Computed values

Within DFT (PBE), SnNi2Sc2 (P4/mbm) is found to have a largest local spin magnetic moment μ_spin of 0.000 μB.